Simulation summary

Al(N(CH₃)₂)2Cl adsorbed on the Al/Ir-terminated IrAl(110) surface; RPBE//rev-vdW-DF2 (remark: the same calculation in rev-vdW-DF2 missed its lab check on binding energies); harmonic free energy of adsorption at 10 Pa (200 °C) 0.27 eV; harmonic free energy of adsorption at 10 Pa (300 °C) 0.59 eV; harmonic free energy of adsorption at 10 Pa (400 °C) 0.91 eV